Calculations on Br5 F1 K2 V2 in Pmn2_1, no. 31 with DFT (r2SCAN) yield an average volume per atom of 28.0 A^3/atom.